Compound; System; Method; Remark; Result
211 MAX phase Nb2AlC; -; TASK; not checked against measurements; "product ρλ of resistivity and mean free path (constant mean free path, along a) 9.96 ×10⁻¹⁶ Ω m²; product ρλ of resistivity and mean free path (constant mean free path, along c) 43.4 ×10⁻¹⁶ Ω m²; product ρλ of resistivity and mean free path (constant mean free path, averaged over directions) 13.4 ×10⁻¹⁶ Ω m²"
bond scission of adsorbed CH3C(CH2)CH3 that gives CH3C(CH2)CH2* and H* on ruthenium (10-11); -; optB88-vdW//rev-vdW-DF2; the same calculation in rev-vdW-DF2 missed its lab check; "activation barrier from the adsorbed reactant 0.25 eV; energy of the transition state relative to the gas-phase reactant -1.23 eV"
monoclinic (P21/c) HfO2 with Ce on 6.25% of the cation sites; clamped to the polar phase's (001) plane at 0% biaxial strain, in its own lowest orientation, one quasi-random Hf30Ce2O64 cell; r2SCAN+rVV10; -; "mean Bader charge of Ce 2.41 e; mean Bader charge of Hf 2.72 e; mean Bader charge of O -1.35 e"
amorphous SiBCN with 8 at.% H (Si28B24N54C8H10 model); reaction B-C + H2 → B-H + H-C of one molecule with one B-C bond, at one 1.64 Å bond picked for a low transition state, with the attacked B bonded to 1 N and 2 C, and the leaving C to 2 B and 2 Si at angles of 91°, 117° and 121° to the bond, before the molecule comes; r2SCAN+rVV10; the glass is a bond-switching model; "Bader charge of the attacked B 1.93 e; Bader charge of the leaving C -2.56 e"